Simulation summary

r2SCAN predicts that potassium interstitial at the Lomer edge dislocation in Si (space group Fd-3m, No. 227) (Burgers vector 1/2⟨110⟩, line along ⟨110⟩, glide plane (001), core structure: 5/7 ring, one defect per 15.4 Å of line) (remark: this method missed its lab check; the crystal between the cell's cores is strongly sheared) has a binding energy to the dislocation (positive if they attract, charge +1) of 3.63 eV.